Calculations on CaCdCu [#129] with PBEsol yield a room-temperature resistivity of 10.0 micro-ohm cm.

With MS-PBEl, we obtain for Ba2C2Te [C2/m] a calculated bandgap energy of 2.03 eV.

With LDA, we obtain for Cd3ZnS4 [#215] a V/N of 22.4 Å3/atom.

With DD-RSH-CAM, we obtain for Rb4OCl2 [#139] a calculated bandgap energy of 3.74 eV.

With PET-OMat-S (machine-learned potential), we obtain for Sc2ZrPd3 [#71] a V/N of 19.2 Å3/atom.

With PBEsol on HSE06 bands + SOC, we obtain for Al2PSb [#156] a μ_n (directional avg., T = 300 K) of 1728 cm² V⁻¹ s⁻¹, a basal-plane electron mobility at room temperature of 1920 cm² V⁻¹ s⁻¹, a c-axis electron mobility at room temperature of 1343 cm² V⁻¹ s⁻¹, an isotropically averaged hole mobility (T = 300 K) of 573.2 cm² V⁻¹ s⁻¹, a basal-plane hole mobility at room temperature of 795.5 cm² V⁻¹ s⁻¹ and a c-axis hole mobility at room temperature of 128.6 cm² V⁻¹ s⁻¹.

With r2SCAN+SOC, we obtain for In4NAs3 [#156] (at 4.5 GPa) a density of states within about 0.2 eV of the Fermi energy of 0.064 states/eV per atom.

Calculations on Na4BaSr3As4 [#215] with r²SCAN yield an E_form of -1.04 eV atom⁻¹.

With PBEsol, we obtain for Co4Nb3V [#139] a bulk elastic modulus of 228 GPa.

Calculations on Sc2GaN3 [I4/mmm] (+2% biaxial strain in the (001) plane) with EV93 yield a calculated direct gap E_g,dir of 0.751 eV.

Calculations on MnNi3S4 [P-43m] with optB88-vdW yield a density of states within about 0.2 eV of the Fermi energy of 0.595 states/eV per atom.

With mBJ, we obtain for B1 CaO (+1% biaxial strain in the (110) plane) a calculated direct gap E_g,dir of 5.530 eV. In experiments on unstrained CaO (NaCl type, Fm-3m), the smallest direct gap is 6.88 eV (single crystal, 2 K, direct gap at X point).